Calculated properties

Q: What does BLYP give for orthorhombic barium cadmium sulfide Ba2CdS3 [No. 62]?
A: The E_form is -1.91 eV atom⁻¹.

Task: estimate the SevenNet-l3i5 (machine-learned potential) result for rhombohedral Ga2BaB2O7 [No. 155].
Answer: E_form -2.33 eV atom⁻¹

Task: estimate the hybrid DFT (HSE06) result for orthorhombic ordered VPdGe0.5Si0.5 [No. 26] (remark: doubtful).
Answer: E_form -0.66 eV atom⁻¹

Q: What does RPA@r2SCAN give for tetragonal TaCaNO2 [No. 99]?
A: The E_form is -2.50 eV atom⁻¹.

Q: What does DFT (r2SCAN) give for hexagonal zirconium cobalt germanide ZrCo6Ge6 [No. 191]?
A: The E_form is -0.20 eV atom⁻¹.

Task: estimate the hybrid DFT (HSE06) result for cubic TaRu7 intermetallic [No. 225] (remark: doubtful: it includes the strain energy of another functional's geometry).
Answer: E_form -0.07 eV atom⁻¹

Q: What does vdW-DF-cx give for orthorhombic lead aluminum hafnium oxide PbAl2HfO6 [No. 38]?
A: The E_form is -2.85 eV atom⁻¹.

Task: estimate the SevenNet-0 (machine-learned potential) result for LiOsCl6 [R-3].
Answer: E_form -0.82 eV atom⁻¹